First-principles data

crystal, space group, method, result
tetragonal Zr2TiNi, "P4/mmm, tetragonal", r²SCAN, density 6.618 g/cm³; mean distance to the nearest neighbour 2.826 Å; lattice constant a 3.173 Å; lattice constant c 7.201 Å; mean distance from the Ni site to its 12 nearest neighbours 2.906 Å
Ba2LaS3, P-3m1, r²SCAN, density 4.697 g/cm³; mean distance to the nearest neighbour 3.065 Å; lattice constant a 4.362 Å; lattice constant c 10.94 Å; mean distance from the Ba site to its 6 nearest neighbours 3.175 Å